Within HSE06+BSE, Sr3CaO4 [Pm-3m] is found to have a refractive index at 589 nm with excitons of 1.980.
GaN5Y4 [Imm2, no. 44] was studied in HSE06+BSE, where its refractive index at 589 nm with excitons equals 2.649.
Within HSE06+BSE, CuOTeY [P4/nmm, no. 129] (external pressure of 5 GPa) is found to have a refractive index at 589 nm with excitons of 3.153.
Within HSE06+BSE, O8Si3Sn [Pmmm, no. 47] (at the lattice parameters of GeSi3O8) is found to have a refractive index at 589 nm with excitons of 1.837.
Within HSE06+BSE, GeMgO3 ilmenite is found to have a refractive index at 589 nm with excitons of 1.887. As measured, GeMgO3 (phase not stated) has a refractive index of 1.755 (at 589 nm, middle principal value).
MgTe [F-43m, no. 216] (-3% (111) biaxial strain, out-of-plane dimension fixed) was studied in HSE06+BSE, where its refractive index at 589 nm with excitons equals 2.648.
Ge2N2O [Cmc2_1, no. 36] (+1.6% (001) biaxial strain, out-of-plane dimension fixed) was studied in HSE06+BSE, where its refractive index at 589 nm with excitons equals 2.029. Measurements on Ge2N2O (phase not stated) find a refractive index of 1.8 (film, GeO2 layer nitrided by long ammonia anneal).
BeS4Zn3 [R3m, no. 160] was studied in HSE06+BSE, where its refractive index at 589 nm with excitons equals 2.544.
Al2O3 [R3m, no. 160] was studied in HSE06+BSE, where its refractive index at 589 nm with excitons equals 1.796. Experiment gives Al2O3 (phase not stated) a refractive index of 1.761 (at 589 nm).
Within HSE06+BSE, MgO2Zn [R3m, no. 160] (external pressure of 10 GPa) is found to have a refractive index at 589 nm with excitons of 1.966.
Be2MgCdSe4 [I-4] was studied in HSE06+BSE, where its refractive index at 589 nm with excitons equals 2.679.
Within HSE06+BSE, B2CdO4 [Cccm, no. 66] (uniaxial [100] strain of -0.8%) is found to have a refractive index at 589 nm with excitons of 1.878.